Simulation summary

compound, system, theory, remark, result
SiO2/Si(001) (model 2), added O atom (bonded to 1 H at 0.96 Å and 1 Si at 1.65 Å with an angle of 114°; 0.3 Å into the amorphous SiO2 from the interface) at a regular Si-Si bond with added H and OH (charge 0; 0.6 Å into the Si from the interface) in a stack, PBEsol ΔSCF on HSE06 geometries, atoms' shifts narrowly missed their lab check; one small model of the interface, "core-level shift (CLS) of O 1s from its mean binding energy inside the pristine (defect-free) amorphous SiO2 -0.68 eV; O 1s ΔBE (initial-state part, ref. mean BE inside a-SiO2 without the defect) 0.00 eV; O 1s final-state shift, referenced to the mean peak position in the interior of the pristine amorphous SiO2 -0.68 eV"
gaseous CrO2⁺, "doublet, cation of: chromium dioxide", ωB97X-D3(BJ), -, zero point energy (ZPE) 0.151 eV
gas-phase dissociation CF3SF5⁺ (in loosely held pieces) → SF5⁺ + CF3, parent molecule: trifluoromethylsulfur pentafluoride, ωB97M-V//ωB97X-D3(BJ), not checked against measurements, energy change on dissociation at 0 K 2.14 eV
AlH(CH3)2Cl* → AlH(CH3)Cl* + CH3* on Al-terminated Al3Ta(110), -, harmonic transition-state theory on optB88-vdW//rev-vdW-DF2, the same calculation in rev-vdW-DF2 missed its lab check on barriers, "log10 k_fwd (s⁻¹) at 200 °C 3.4; log10 k_fwd (s⁻¹) at 300 °C 4.8; log10 k_fwd (s⁻¹) at 400 °C 5.7; 300 °C reverse rate constant per site at unit coverages, log10(k/s⁻¹) 2.6"
C15 TaCr2, r2SCAN structure, LAK, -, average Fermi velocity 4.11 ×10⁵ m/s
polar dissociation of an isolated NO3 molecule to NO2⁺ and O⁻ by electron impact, parent molecule: the neutral radical of the nitrato ligand, ωB97M-V//ωB97X-D3(BJ), not checked against measurements, minimum energy thermochemically required for the reaction at 0 K 10.24 eV
"HfO2 in the tetragonal P42/nmc structure with Yb replacing 12.5% of the cations, charge-balanced by vacancies on 3.12% of the O sites", "stress-free, one quasi-random Hf28Yb4O62 cell", DFT-PBEsol, "not checked against measurements; the tetragonal cell is distorted, and is tetragonal only on average; nearer to cubic than to tetragonal; 4f levels left out", calculated bandgap (counting any defect levels) 4.26 eV
"TaN(100) (cubic, clean, distorted)", "surface Ta atom (bonded to 5 N, and to O of the adsorbate; 0.7 Å below the adsorbate-free surface's top heavy atom; one of 2 alike) beside intact adsorbed hexafluoroacetylacetone (enol), coverage 0.65 per nm²", PBEsol ΔSCF on r2SCAN+rVV10 geometries, "its lab check passed, but had no case like this; the thin slab distorts; the surface is metastable, as it has a lower form; the slab is probably too thin, so it may be 0.4 eV off; its calibration, in a metal, may not carry over", Ta 4f7/2 core-level binding energy relative to E_F (calibrated against one experimental peak) 23.90 eV